formula; space group; case; method; remark; result
Mo2N; I41/amd; Ru migration by the interstitial mechanism; DFT-r2SCAN; -; "Bader charge of Ru (at the transition state) -0.32 e; magnetic moment of Ru (at the transition state) 0.0 μB; relaxation volume (at the transition state) 20.4 Å³; shortest Ru-N distance (at the transition state) 2.17 Å; shortest Ru-Mo distance (at the transition state) 2.22 Å"
clean β-Si3N4(0001) slab; -; Ru atom (bonded to H and 9 C, and to Si of the surface) of intact adsorbed RuCp2, coverage = 0.67/nm2; r²SCAN on r²SCAN+rVV10 geometries; "the surface is metastable, as it has a lower form; partly dissociated, with a bond stretched by over 18%; less sure, as electrons probably drifted into a level that the hole pulls down"; "Bader charge of Ru (with the core hole, counting its charge) 0.19 e; adsorbate's gain of Bader electrons with the core hole (which overstates the charge transfer) 0.44"
bare RuAl (110) substrate; -; "surface Ru atom (bonded to 6 Al and 4 Ru, and to N of the adsorbate; 0.3 Å above the adsorbate-free surface's top heavy atom) beside intact adsorbed NO, coverage = 1.00/nm2"; r²SCAN on r²SCAN+rVV10 geometries; at best metastable, as a reacted form is lower; "Bader charge of Ru (ground state) -1.12 e; Bader charge of Ru (with the core hole, counting its charge) -1.10 e"
bare Ru(0001); -; "surface Ru atom (bonded to H and 9 Ru; level with the adsorbate-free surface's top heavy atom) beside reacted RuCpEt(CO)2 (split into C8H10ORu (on Ru) and CO (on Ru)), coverage 0.99 per nm²"; r²SCAN on r²SCAN+rVV10 geometries; other products may be lower; "Bader charge of Ru (ground state) 0.03 e; Bader charge of Ru (with the core hole, counting its charge) -0.25 e"
Ru atom inserted into amorphous TaC; -; geometry-optimized from the largest cavities, site average; DFT-r2SCAN; a learned potential made the glass; "Bader charge of Ru (at the easiest hop's saddle) -0.09 e; Bader volume of Ru (at the easiest hop's saddle) 16.2 Å³; magnetic moment of Ru (at the easiest hop's saddle) 0.1 μB; distance from Ru to its nearest atom (at the easiest hop's saddle) 2.08 Å"
excess Ru atom dissolved in porous OSG (SiCOH) at two methyl groups per three Si; -; net charge 0, mean of the cells; DFT-r2SCAN; the glass is a bond-switching model; "Bader charge of Ru (at the start of migration) 0.05 e; net spin moment (at the start of migration) 0 μB; distance from Ru to its nearest atom (at the start of migration) 1.54 Å; strain energy of the glass (at the start of migration) 8.03 eV"
molybdenum disilicide; I4/mmm; Mo-site Ru (Ru_Mo); DFT-r2SCAN; -; "Bader charge of Ru -0.69 e; magnetic moment of Ru 0.0 μB; relaxation volume -2.3 Å³; shortest Ru-Si distance 2.63 Å; shortest Ru-Mo distance 3.17 Å"
adsorbate-free Cu(111); -; "Ru atom (in C5H5Ru; bonded to 5 C, and to 4 Cu of the surface) of the adsorbed product of the step RuCp2 → Ru(C5H5)* + C5H5*, coverage = 1.14/nm2"; r²SCAN on r²SCAN+rVV10 geometries; the product may have lower forms; "Bader charge of Ru (ground state) 0.25 e; Bader charge of Ru (with the core hole, counting its charge) -0.06 e; adsorbate's gain of Bader electrons with the core hole (which overstates the charge transfer) 1.15"
single Ru atom inserted into an amorphous SiCN:H network with 39 at.% H; -; in the +1 charge state, mean over the most stable site of each cell; DFT-r2SCAN; the glass is a bond-switching model; "Bader charge of Ru 0.07 e; net spin moment 1 μB"
Ru interstitial in hydrogenated amorphous silicon nitride (a-SiN:H, 20 at.% H); -; net charge 0, mean of the cells; DFT-r2SCAN; the glass is a bond-switching model; "Bader charge of Ru (at the start of migration) -0.16 e; net spin moment (at the start of migration) 0 μB; distance from Ru to its nearest atom (at the start of migration) 1.61 Å; strain energy of the glass (at the start of migration) 5.12 eV"
Ru on Ti's site in amorphous Ti35Al15N50; -; mean over sites; DFT-r2SCAN; a learned potential made the glass; "Bader charge of Ru 0.64 e; Bader volume of Ru 15.2 Å³; magnetic moment of Ru 0.0 μB; distance from Ru to its nearest atom 2.03 Å"
Ru atom inserted into amorphous Ta2O5; -; in the -1 charge state, mean over the most stable site of each cell; DFT-r2SCAN; "a learned potential made the glass; charge or spin leaves the guest in some cells"; "Bader charge of Ru 0.37 e; net spin moment 1 μB"
titanium disilicide; Fddd; Si-site Ru (Ru_Si); DFT-r2SCAN; -; "Bader charge of Ru -0.93 e; magnetic moment of Ru 0.0 μB; relaxation volume 3.3 Å³; shortest Ru-Ti distance 2.54 Å; shortest Ru-Si distance 2.55 Å"
tantalum hemicarbide; P-3m1; Ru_i diffusion; DFT-r2SCAN; -; "Bader charge of Ru (in the lowest state) -1.82 e; magnetic moment of Ru (in the lowest state) 0.0 μB; relaxation volume (in the lowest state) 21.2 Å³; shortest Ru-Ta distance (in the lowest state) 2.40 Å; shortest Ru-C distance (in the lowest state) 2.50 Å"
Ir; Fm-3m; Ru on Ir's site at the top of the slip by 1/6[11-2] on (111); DFT-r2SCAN; -; "Bader charge of Ru (on the site nearest the fault plane) 0.36 e; distance from Ru to its nearest atom (on the site nearest the fault plane) 2.675 Å; Bader charge of Ru (far from the fault) 0.38 e; distance from Ru to its nearest atom (far from the fault) 2.707 Å; relaxation volume (far from the fault) -0.7 Å³"
an extra Ru atom in amorphous SiBCN with 8% H; -; charge +1, mean over cells; DFT-r2SCAN; "the glass is a bond-switching model; the guest binds to a flaw of the glass in some cells; charge or spin leaves the guest in some cells"; "Bader charge of Ru (at the start of migration) 0.26 e; net spin moment (at the start of migration) 1 μB; distance from Ru to its nearest atom (at the start of migration) 2.04 Å; strain energy of the glass (at the start of migration) 1.08 eV"
one Ru atom on a free-standing trigonal-prismatic (1H) TaS2 monolayer missing one S atom from its upper face; -; adsorption minimum, atom coming from beneath the sheet; rev-vdW-DF2; -; "Bader charge of Ru 0.11 e; Hirshfeld moment of Ru 0.69 μB; net spin moment 1.01 μB; shortest Ru-S distance 2.22 Å; shortest Ru-Ta distance 2.69 Å"
Ru atom inserted into amorphous In2O3; -; net charge +4, mean of the cells; DFT-r2SCAN; "a learned potential made the glass; charge or spin leaves the guest in some cells; an electronic state is unsure"; "Bader charge of Ru (at the start of migration) 1.93 e; net spin moment (at the start of migration) 2 μB; distance from Ru to its nearest atom (at the start of migration) 1.89 Å; strain energy of the glass (at the start of migration) 7.25 eV"
W; Pm-3n; Ru migration by the vacancy mechanism, on W's site, paired with a vacancy of W; DFT-r2SCAN; -; "Bader charge of Ru (at the transition state) -0.75 e; magnetic moment of Ru (at the transition state) 0.0 μB; relaxation volume (at the transition state) -7.9 Å³; shortest Ru-W distance (at the transition state) 2.42 Å"
ditantalum nitride; P-31m; vacancy-mediated migration of Ru, substitutional on the Ta site, paired with V_Ta; DFT-r2SCAN; -; "Bader charge of Ru (at the transition state) -0.36 e; magnetic moment of Ru (at the transition state) 0.0 μB; relaxation volume (at the transition state) -3.9 Å³; shortest Ru-N distance (at the transition state) 2.11 Å; shortest Ru-Ta distance (at the transition state) 2.51 Å"
scandium trialuminide; Pm-3m; Sc-site Ru (Ru_Sc); DFT-r2SCAN; -; "Bader charge of Ru -2.97 e; magnetic moment of Ru 0.0 μB; relaxation volume -6.6 Å³; shortest Ru-Al distance 2.43 Å"
Ru adatom on free-standing 1L 1H-MoSe2 with a V_Mo + 3V_Se defect complex of adjacent sites, cut from the upper face; -; at its adsorption site for approach from above; r²SCAN+rVV10; -; "Bader charge of Ru 0.15 e; Hirshfeld moment of Ru 0.94 μB; net spin moment 2 μB; shortest Ru-Se distance 2.43 Å; shortest Ru-Mo distance 2.65 Å"
Si(100)-(2×1), with one Cl on each dimer atom; -; Ru atom (bonded to 4 O) of intact adsorbed RuO4, coverage 0.85 per nm²; r²SCAN on r²SCAN+rVV10 geometries; "at best metastable, as a reacted form is lower; a bond of the surface opens; less sure, as electrons probably drifted into a level that the hole pulls down"; "Bader charge of Ru (with the core hole, counting its charge) 1.48 e; adsorbate's gain of Bader electrons with the core hole (which overstates the charge transfer) 0.62"
copper dialuminide; I4/mcm; vacancy-mediated migration of Ru, substitutional on the Al site, paired with V_Al; DFT-r2SCAN; -; "Bader charge of Ru (in the lowest state) -1.76 e; magnetic moment of Ru (in the lowest state) 0.0 μB; relaxation volume (in the lowest state) -8.8 Å³; shortest Ru-Al distance (in the lowest state) 2.45 Å; shortest Ru-Cu distance (in the lowest state) 2.71 Å"